DFT results

| crystal | system | functional | remark | mixing energy relative to isostructural BiSbI₆ and BiSbBr₆ sheets [meV per atom] |
|---|---|---|---|---|
| BiBr₃I₃Sb | freestanding sheet | PBE | doubtful: the cell and its end members may not have kept one structure | 2.150 |